Compound; Space group; System; Method; Remark; Result
ZnO; -; Bi_Zn, charge state +1, free-carrier scattering neglected, defect concentration 1 × 10²⁰ cm⁻³; r2SCAN + T-matrix and Boltzmann transport; this method missed its lab check on dopants that give free carriers; "mean phonon-defect scattering rate from the mass change alone (1.5 THz) 14 ns⁻¹; mean phonon-defect scattering rate from the mass change alone (2 THz) 110 ns⁻¹; mean phonon-defect scattering rate from the mass change alone (3 THz) 29 ns⁻¹; mean phonon-defect scattering rate from the mass change alone (4 THz) 27 ns⁻¹"
alpha-Al2O3; R-3c; As on O's site, charge +5, As relaxed off the site, like an interstitial beside a vacancy, no free-carrier scattering, 1e20 defects/cm³; r2SCAN + T-matrix and Boltzmann transport; "this method missed its lab check on dopants that give free carriers; the defect's scattering is probably a little low"; "mean phonon-defect scattering rate from the force-constant change alone (2 THz) 6.7 ns⁻¹; mean phonon-defect scattering rate from the force-constant change alone (3 THz) 240 ns⁻¹; mean phonon-defect scattering rate from the force-constant change alone (4 THz) 150 ns⁻¹; mean phonon-defect scattering rate from the force-constant change alone (6 THz) 380 ns⁻¹; mean phonon-defect scattering rate from the force-constant change alone (8 THz) 340 ns⁻¹; mean phonon-defect scattering rate from the force-constant change alone (12 THz) 310 ns⁻¹"
gaseous CF3OCF3⁺; -; doublet, cation of: bis(trifluoromethyl) ether; ωB97X-D3(BJ); -; zero-point energy 0.861 eV
amorphous In-Ga-Zn-O (In:Ga:Zn = 2:2:1); -; "In atom (bonded to 6 O; 2.75 Å from the defect) at interstitial H (charge +1; as a hydroxyl; nearest metals Zn at 2.3 Å, In at 2.5 Å, Zn at 2.6 Å, In at 2.6 Å and In at 2.8 Å)"; DFT-r2SCAN; "not checked against measurements; a learned potential made the glass; without the cell's charged background, about 0.2 eV higher per unit of positive charge; with the core hole its sign may differ"; "initial-state In 1s binding-energy shift (relative to its element's mean in the defect-free film) -0.31 eV; initial-state In 1s binding-energy shift (relative to the same atom without the defect) 0.07 eV"
amorphous HfO₂ with an unpassivated surface; -; etch step CCl4(g) → CCl3 (near the surface, with no covalent bond to it) + Cl (on 1 Hf), where the CCl3 is held as a cation (CCl4 breaking its C-Cl bond), surface area of 1.19 nm² per cell; transition-state theory on rev-vdW-DF2//r2SCAN+rVV10; "not checked against measurements; one patch of a glass that a learned potential made"; "log10 of the rate of crossing the barrier in s⁻¹ (from the gas at 1 Torr, per free site, 250 °C) 3.7; log10 of the rate of crossing the barrier in s⁻¹ (from the gas at 1 Torr, per free site, 600 °C) 3.1; log10 of the rate constant of crossing the barrier in s⁻¹ (from the adsorbed state, 25 °C) 5.2; log10 of the rate constant of crossing the barrier in s⁻¹ (from the adsorbed state, 250 °C) 8.5; log10 of the rate constant of crossing the barrier in s⁻¹ (from the adsorbed state, 600 °C) 10.2"
gaseous W(CO)4(N2)⁺; -; doublet, cation of: tetracarbonyl(dinitrogen)tungsten; ωB97X-D3(BJ); -; "shortest W-C distance (center to ligand) 1.992 Å; longest W-C distance (center to ligand) 2.098 Å; W-N distance (center to ligand) 2.201 Å; smallest C-W-C angle 85 degrees; largest C-W-C angle 179 degrees; smallest C-W-N angle 88 degrees"
clean Cu(111) surface; -; "reaction [C4H9S]* + HfI4 → I* + [C4H9S]HfI3 at a full inhibitor layer of butanethiol (bound by BuSH → C4H9S* + ½ H2; 6.1 per nm²), surface cell area 1.48 nm², p = 10 Pa"; transition-state theory on optB88-vdW//r2SCAN+rVV10; "not checked against measurements; a higher saddle may lie on the way; a surface atom is drawn up, over an unknown barrier; an inhibitor lifts off the surface, over an unknown barrier; from a constrained structure, not a true saddle; includes a rearrangement of the surface; the top may be a constrained point on the way into the layer; with estimated vibrations"; log10 of the rate constant of the reaction from the adsorbed state in s⁻¹ (250 °C) -5.6
F-doped amorphous In-Zn-O (one F_O, In:Zn = 2:1); -; at an O position whose bonds measured 1.89 and 1.98 Å to Zn and 2.15 and 2.18 Å to In before the defect was created; DD-PBE0; "a learned potential made the glass; not checked against measurements; one site in one model"; transition level below conduction band (+1/-1) -0.87 eV
the gas-phase oxidative addition RhCl(CO)2 + H2 → RhH2Cl(CO)2; -; -; ωB97X-D3(BJ); -; "Hirshfeld charge on the Rh in the first reactant 0.27 e; H-H distance (reacting bond in the second reactant) 0.76 Å; H-H Mayer bond order (reacting bond in the second reactant) 1.00"
substrate-free 1L 2H-MoTe₂ with one Y adatom; -; -; dielectric-dependent range-separated hybrid r2SCAN; "the defect holds the carrier little better than the perfect sheet does; such values missed their lab check"; "transition level above valence band (0/-1) 1.71 eV; transition level below conduction band (0/-1) 0.20 eV; transition level relative to the vacuum level (0/-1) -3.69 eV"
amorphous InGaZnO4 (cooled at 270 K/ps); -; O atom (bonded to 1 In and 2 Ga at 1.82 to 2.17 Å), defect-free, quenched sample 6; HSE06 on r2SCAN geometries; "such values missed their lab check; a learned potential made the glass"; quadrupole coupling C_Q of ¹⁷O 5.00 MHz
gas-phase reaction MoHCl3(NCMe)2 → MoCl2(NCMe)2 + HCl; -; NCMe: acetonitrile; ωB97M(2)//PBE0-D3(BJ); "not checked against measurements; the products need a change of spin"; activation enthalpy at 298 K (one step) 147.4 kJ/mol
Ru; P6₃/mmc; [0001] tensile test at a constant confining pressure of 4 GPa, other stresses relaxed, stress and strain measured from the hydrostatically compressed state; DFT-r2SCAN; past the first instability in r2SCAN; "stiffness of the softest long-wavelength acoustic wave (at 10% tensile strain) 101.3 GPa; stiffness of the softest long-wavelength acoustic wave (at 15% tensile strain) 36.8 GPa"
HfF₄ (100); -; ligand transfer F* + Ga(NMe2)3 → NMe2* + GaF(NMe2)2, which hands NMe2 to a top Hf atom (originally bonded to 6 F), surface area of 1.52 nm² per cell; HSE06-D3(BJ)//r2SCAN+rVV10; not checked against measurements; "adsorption energy before reaction (negative if bound) -2.45 eV; reaction energy (from the separated reactants to the separated products) -0.06 eV; reaction energy (from the separated reactants to the adsorbed products, before desorption) -1.90 eV; desorption energy of the gaseous product 1.84 eV"
amorphous indium zinc oxide with an atomic In:Zn ratio of 1:2; -; "O atom (bonded to 3 In and 1 Zn; 3.12 Å from the defect) at an O vacancy holding one H (charge +1; as H on metal; the missing O was bonded to 2 In and 2 Zn; nearest metals Zn at 1.9 Å, In at 2.1 Å, In at 2.3 Å, Zn at 2.9 Å and Zn at 3.5 Å)"; HSE06 on r2SCAN geometries; "such values missed their lab check; a learned potential made the glass"; quadrupole coupling C_Q of ¹⁷O 2.25 MHz
antipolar Pbca phase of HfO₂ with Mg substituted on 3.12% of the cation sites and 1.56% of the O sites vacant for charge compensation; -; film constrained in plane to the (111) net of the polar phase, biaxially strained by +2%, own lowest-energy orientation, alloy modeled by one Hf₃₁MgO₆₃ SQS; DFT-r2SCAN; not checked against measurements; computed band gap (counting any defect levels) 4.47 eV
clean Co(0001) surface; -; "Mo atom (in Cl3Mo; bonded to 3 Cl, and to 2 Co of the surface) of the adsorbed product of the step MoCl4* → MoCl3* + Cl* (earlier: MoCl5 dissociates at its bond to Cl), coverage 1.19 × 10¹⁴ cm⁻²"; r2SCAN+rVV10; the product may have lower forms; "shortest bond length Mo-Cl 2.29 Å; longest bond length Mo-Cl 2.34 Å; shortest bond length Mo-Co (to the surface) 2.23 Å; longest bond length Mo-Co (to the surface) 3.04 Å; height above the adsorbate-free surface's top heavy atom 2.1 Å"
gas-phase ion-pair formation e⁻ + LaMe2(OH) → LaMe2⁺ + OH⁻ + e⁻; -; -; r2SCAN-D4//ωB97X-D3(BJ); not checked against measurements; thermochemical threshold energy at 0 K 8.71 eV
5-atom Ru cluster on the bare ZrN(100) surface; -; lowest-energy 3D or upright configuration; r2SCAN+rVV10; -; "shortest Ru-Ru distance within the cluster 2.48 Å; shortest distance to a surface N atom 2.03 Å; net Bader charge on the cluster -1.87 e; net Hirshfeld spin moment on the cluster 3.0 μB; adhesion energy against the free cluster frozen in this shape (positive if bound) 13.20 eV"
gas-phase dissociative electron attachment e⁻ + Si(OMe)3(OiPr) → Si(OMe)3⁻ + OiPr; -; -; ωB97M-V//ωB97X-D3(BJ); not checked against measurements; thermochemical threshold energy at 0 K 3.93 eV
F–P bond cleavage in adsorbed PF, leaving F* and P*, on RuAl(100) with Al termination; -; -; harmonic transition-state theory on r2SCAN+rVV10//rev-vdW-DF2; "the same calculation in rev-vdW-DF2 missed its lab check on barriers; no saddle, as the path falls straight to the products"; "log10 of the forward rate constant in s⁻¹ (200 °C) 12.0; log10 of the forward rate constant in s⁻¹ (300 °C) 12.0; log10 of the forward rate constant in s⁻¹ (400 °C) 12.1; log10 of the backward rate constant in s⁻¹ (300 °C, per site at unit coverages) -8.8"
reaction chain-C6* → CCCC* + C2* on Al-terminated θ-CuAl2(001); -; chain-C6: a chain of bare carbon atoms; RPBE//rev-vdW-DF2; the surface itself rearranges; activation barrier from the adsorbed reactant 1.72 eV
CO₂ on CO-precovered Ir(111) (5.8 CO/nm²); -; in-plane cell area 1.03 nm²; rev-vdW-DF2; -; O-C bond length within the adsorbate 1.17 Å
gas-phase dissociation Zr(CH2Ph)Cl3 → Zr(CH2Ph)Cl2 + Cl; -; -; r2SCAN-D4//ωB97X-D3(BJ); not checked against measurements; bond dissociation energy at 0 K 4.75 eV
ferroelectric orthorhombic phase of HfO₂ with 12.5% Ce on cation sites, the dopants in a cluster of adjacent sites; -; tetragonal-phase-mediated homogeneous ferroelectric switching, Hf₂₈Ce₄O₆₄ supercell, zero external stress; DFT-r2SCAN; not checked against measurements; "switching barrier 59.4 meV per formula unit; energy of the reversed state relative to the start, with the dopants left in place 0.0 meV per formula unit; spontaneous polarization (half the charge switched along c) 46.3 μC/cm²"
InP; -; C_In, defect charge of +1; DFT-HSE06; -; on-site force constant of C (in any direction) 12.1 eV/Å²
isolated neutral S–Ar atom pair; -; in the lowest electronic state located; scalar-relativistic r2SCAN; -; "highest occupied orbital energy (1.6 Å apart) -5.39 eV; highest occupied orbital energy (1.8 Å apart) -5.63 eV; highest occupied orbital energy (2 Å apart) -5.81 eV; highest occupied orbital energy (2.2 Å apart) -6.00 eV; highest occupied orbital energy (2.4 Å apart) -5.99 eV; highest occupied orbital energy (2.6 Å apart) -6.11 eV"
reaction MoCpN(CO)2* → MoCp(CO)2* + N* on Mo(110); -; -; harmonic transition-state theory on rev-vdW-DF2; "this method missed its lab check on barriers; the saddle has no imaginary mode on a rigid slab"; "log10 of the forward rate constant in s⁻¹ (200 °C) 3.8; log10 of the forward rate constant in s⁻¹ (300 °C) 5.5; log10 of the forward rate constant in s⁻¹ (400 °C) 6.7; log10 of the backward rate constant in s⁻¹ (300 °C, per site at unit coverages) 7.0"
non-crystalline Ga₂O₃; -; "Ga atom (bonded to 4 O; 2.95 Å from the defect) at interstitial H (charge -1; as a hydroxyl; nearest metals Ga at 2.6 Å, Ga at 2.6 Å, Ga at 2.8 Å, Ga at 2.9 Å and Ga at 3.1 Å)"; DFT-r2SCAN; "not checked against measurements; a learned potential made the glass; metals trap two of the electrons, and in HSE06 such forms are almost never as stable as charge +1; includes a lasting rearrangement of the glass; without the cell's charged background, about 0.2 eV higher per unit of positive charge; with the core hole its sign may differ"; "initial-state Ga 1s binding-energy shift (relative to its element's mean in the defect-free film) 0.37 eV; initial-state Ga 1s binding-energy shift (relative to the same atom without the defect) 0.26 eV"
perovskite SrTiO3 with 1 La for Sr and 1 Na for Sr in 8 formula units; -; lowest arrangement found, stress-free, space group C2, pseudocubic axes a ≤ b ≤ c; PBEsol on r2SCAN+rVV10 geometries; this method missed its lab check; "optical permittivity along a 6.31; optical permittivity along b 6.31; optical permittivity along c 6.30"
a-SiCN:H with 39 at.% H (modeled as Si₃₆N₂₂C₂₈H₅₄); -; reaction Si-CH3 + NH3 → Si-NH2 + CH4 of one molecule with one Si-CH3 bond, attack on Si bonded to 2 N and 2 C, cleaving one typical 1.87 Å bond to C that carries 3 H and 1 Si, at 110°, 111° and 113° to that bond; transition-state theory on r2SCAN+rVV10; "not checked against measurements; the glass is a bond-switching model; may be several orders of magnitude too high; no tunnelling or back reaction"; "log10 of the rate constant in s⁻¹ (once the molecule is beside the bond, 25 °C) -14.9; log10 of the rate per bond in s⁻¹ (in equilibrium with the gas at 1 bar, 25 °C) -28.7"
anatase-type TiO₂ doped with 1 Ti-site Mg and 2 O-site F per 16 formula units; -; stress-free C2 structure, lowest-energy arrangement identified; r2SCAN+rVV10; not checked against measurements; "effective coordination number of Ti 5.9; largest displacement of Ti from its ideal site 0.15 Å; largest displacement of O from its ideal site 0.09 Å; largest displacement of F from its ideal site 0.06 Å"